First-principles data

| compound | space group | case | functional | p-type S²σ along the best axis normalized to the polycrystalline value |
|---|---|---|---|---|
| zinc monouranate | R$\bar{3}$m | temperature: 600, doping: 20 | r²SCAN | 1.09 |
| Li2CuTaSe4 | P-42m | temperature: 600, doping: 20 | r²SCAN | 1.76 |